compound; symmetry; case; functional; remark; result
Na2NiCoO4; P2/m, monoclinic; (1 0 -1) face; DFT (r2SCAN); -; surface energy 0.76 J/m2
Mo4N3; Imm2, orthorhombic; no spin; DFT (r2SCAN); -; volume 10.8 Å³/atom
TiW5; P4/mmm, tetragonal; no spin; DFT (r2SCAN); -; "density 16.88 g/cm³; cohesive energy 7.46 eV/atom; states at Fermi level 0.426 per eV per atom"
YMo2N3; Cmcm, orthorhombic; -; DFT (r2SCAN); -; net magnetic moment 0.00 μB/atom
Pd2Sn2S15; P1, triclinic; -; r2SCAN+rVV10; -; formation energy -0.24 eV/atom
SrIr5Ge3; P21/m, monoclinic; -; DFT (r2SCAN); -; "density 14.16 g/cm³; energy above competing phases 77 meV/atom; cohesive energy 5.85 eV/atom; states at Fermi level 0.40 per eV per atom"
Zr2VCrAs2; Pmc21; (121) surface; DFT (r2SCAN); -; surface energy 1.63 J/m2
BeAlAsTe; P3m1; -; AFQMC on cohesion (with the RPA's size correction); -; "cohesive energy by AFQMC 3.66 eV per atom; share of the cohesive energy that comes from correlation 38 %"
C5H4; P21/m, monoclinic; (1 0 0) face; r2SCAN+rVV10; -; surface energy 0.16 J/m2
Ti4In3B2; Pm, monoclinic; -; DFT (r2SCAN); the magnetic order is undecided; net magnetic moment 0.04 μB/atom
BaCdO2; I-42d, tetragonal; -; DFT (r2SCAN); -; "density 6.37 g/cm³; energy above competing phases 99 meV/atom; cohesive energy 4.15 eV/atom"
VSF; P-1, triclinic; -; r2SCAN+rVV10; -; formation energy -2.04 eV/atom
NpPd2Sb; P63/mcm, hexagonal; -; r2SCAN+rVV10; the magnetic order is undecided; "largest atomic moment 3.64 μB; magnetisation 0.19 T; size of the spin polarisation at Fermi level 6 %"
LuMgTiH7; P4mm, tetragonal; -; r2SCAN+rVV10; -; "density 5.24 g/cm³; energy above competing phases 141 meV/atom; cohesive energy 3.16 eV/atom; states at Fermi level 0.12 per eV per atom"
Ru3B4; P63/mmc; -; revTPSS; -; "density 8.71 g/cm³; states at Fermi level 0.24 per eV per atom"
IrO(NO3)2; P21/m, monoclinic; -; r2SCAN+rVV10; -; volume 12.9 Å³/atom